DFT results

At the transition-state theory on optB88-vdW//r²SCAN+rVV10 (no better than guessing on published processes) level, the initial uptake of MoO2Cl2 with no inhibitor on bare β-Mo2N(001) versus amorphous HfO2 with 6.7 OH per nm² (precursor partial pressure 10 Pa) (remark: r2SCAN+rVV10 missed its lab check on sticking probabilities; first steps on ideal surfaces, not a film's selectivity; one patch of a glass that a learned potential made; the slab has a lower form; this approach missed its lab check on selectivity; uptake on Mo2N(001) may be too high) shows a log10 of the uptake rate on Mo2N(001) over that on HfO2 (250 °C) of 0.0, a log10 of the uptake rate on Mo2N(001) over that on HfO2 (400 °C) of 0.0 and a log10 of the uptake rate on Mo2N(001) over that on HfO2 (550 °C) of 0.1.